{"formula": "YNMO (Y2NiMnO6)", "sg": "C2/m, #12", "xc": "r2SCAN+U", "Y 4d electron count per atom (filled states)": 1.2, "occupied Y 4d band centre relative to the VBM [eV]": -3.57, "Ni 3d electron count per atom (filled states)": 8.2, "occupied Ni 3d band centre relative to the VBM [eV]": -3.01, "Mn 3d electron count per atom (filled states)": 4.8, "occupied Mn 3d band centre relative to the VBM [eV]": -4.35}
{"formula": "CuScTi", "sg": "P4/nmm, #129", "xc": "DFT (r2SCAN)", "bulk modulus [GPa]": 97}
{"formula": "CuMg4Ni3", "sg": "P4/mmm, #123", "xc": "DFT (r2SCAN)", "principal component of the electric field gradient at the magnesium site [×10²¹ V/m²]": -0.21, "quadrupole asymmetry parameter for magnesium": 0.82, "magnitude of the Mg quadrupole coupling constant [MHz]": 0.995, "highest nuclear quadrupole resonance frequency of magnesium [MHz]": 0.271, "principal component of the electric field gradient at the copper site [×10²¹ V/m²]": 0.29, "quadrupole asymmetry parameter for copper": 0.00}
{"formula": "Se3Sn2Sr", "sg": "P-3m1, #164", "xc": "r2SCAN+rVV10 shifted to the HSE06 gap", "n_∞": 3.49, "electronic contribution to the dielectric constant": 12.2, "refractive index n (λ = 589 nm)": 4.47, "double refraction at long wavelengths": 0.128, "optical anisotropy Δn (589 nm)": 0.805, "direct optical absorption onset E_onset at 1 μm⁻¹ [eV]": 1.30}
{"formula": "AgAl6Ca", "sg": "P4/mmm, #123", "xc": "DFT (r2SCAN)", "resistivity × MFP, worst axis [×10⁻¹⁶ Ω m²]": 33.1}
{"formula": "AmI2O8", "sg": "P21/c, #14", "xc": "r2SCAN+rVV10 shifted to the HSE06 gap", "n(589 nm) at 56° from the a axis": 2.06, "refractive index at 589 nm at 28° to the c axis": 2.23, "n (E ∥ b, λ = 589 nm)": 2.25}
{"formula": "Rb2Zn(SeO4)2·6H2O", "sg": "P21/c, #14", "xc": "DFT (r2SCAN)", "magnitude of the Zn quadrupole coupling constant [MHz]": 10.3, "highest nuclear quadrupole resonance frequency of zinc [MHz]": 3.07, "principal component of the electric field gradient at the selenium site [×10²¹ V/m²]": -1.45, "quadrupole asymmetry parameter for selenium": 0.76}
{"formula": "AlIn7P8", "sg": "F-43m, #216", "xc": "r2SCAN+rVV10", "C11 [GPa]": 104, "C12 [GPa]": 57.8, "C44 [GPa]": 47.5}